Computed values

r²SCAN+rVV10 gives rhombohedral Cs2Zr(BO3)2 (R-3m) an elastic stiffness C11 of 216 GPa, an elastic stiffness C12 of 67.6 GPa, an elastic stiffness C13 of 32.0 GPa, an elastic stiffness C33 of 37.7 GPa, an elastic stiffness C44 of 23.8 GPa and an elastic stiffness C14 of -7.3 GPa.

r2SCAN gives monoclinic SrTaF7 (P21/m) an elastic stiffness C44 of 32.8 GPa, an elastic stiffness C55 of 39.1 GPa, an elastic stiffness C66 of 28.4 GPa, an elastic stiffness C15 of -5.4 GPa, an elastic stiffness C25 of -0.8 GPa and an elastic stiffness C35 of 12.9 GPa.

r2SCAN predicts that Rb2HgB9Se9 (P-1) has an elastic stiffness C44 of 5.1 GPa, an elastic stiffness C55 of 9.5 GPa, an elastic stiffness C66 of 5.2 GPa, an elastic stiffness C14 of 2.7 GPa, an elastic stiffness C15 of -0.9 GPa and an elastic stiffness C16 of 1.0 GPa.

r2SCAN predicts that LaPtAu2 (C2/c) (remark: elastically unstable) has an elastic stiffness C44 of -17.9 GPa, an elastic stiffness C55 of 46.2 GPa, an elastic stiffness C66 of 32.0 GPa, an elastic stiffness C15 of -2.7 GPa, an elastic stiffness C25 of 13.4 GPa and an elastic stiffness C35 of 11.2 GPa.

r2SCAN gives monoclinic La2AgSi (P21/m) an elastic stiffness C46 of 4.8 GPa.

r2SCAN predicts that LaAg2 (Imma) has an elastic stiffness C11 of 101 GPa, an elastic stiffness C12 of 46.5 GPa, an elastic stiffness C13 of 74.8 GPa, an elastic stiffness C22 of 65.4 GPa, an elastic stiffness C23 of 42.6 GPa and an elastic stiffness C33 of 92.0 GPa.

r2SCAN predicts that monoclinic Y2ZnInAl (P21/m) has an elastic stiffness C44 of 51.4 GPa, an elastic stiffness C55 of 31.1 GPa, an elastic stiffness C66 of 53.6 GPa, an elastic stiffness C15 of 5.2 GPa, an elastic stiffness C25 of -8.2 GPa and an elastic stiffness C35 of 6.0 GPa.

r2SCAN gives monoclinic Ba4Ge5Si2 (P2/m) an elastic stiffness C46 of -2.2 GPa.

r2SCAN predicts that monoclinic Mg3Ag4Zn2 (C2/m) has an elastic stiffness C46 of 22.9 GPa.

r2SCAN predicts that Hf8Pd3Cu (P4/mmm) has an elastic stiffness C11 of 229 GPa, an elastic stiffness C12 of 77.2 GPa, an elastic stiffness C13 of 121 GPa, an elastic stiffness C33 of 157 GPa, an elastic stiffness C44 of 73.6 GPa and an elastic stiffness C66 of 57.1 GPa.

r2SCAN predicts that triclinic Rb2Zn(H2P2O7)2·2H2O (P-1) has an elastic stiffness C11 of 69.6 GPa, an elastic stiffness C12 of 7.8 GPa, an elastic stiffness C13 of 7.4 GPa, an elastic stiffness C22 of 49.2 GPa, an elastic stiffness C23 of 12.5 GPa and an elastic stiffness C33 of 52.1 GPa.

r2SCAN predicts that tetragonal Fe6CoSi (P4/mmm) has an elastic stiffness C11 of 310 GPa, an elastic stiffness C12 of 82.8 GPa, an elastic stiffness C13 of 153 GPa, an elastic stiffness C33 of 239 GPa, an elastic stiffness C44 of 136 GPa and an elastic stiffness C66 of 58.2 GPa.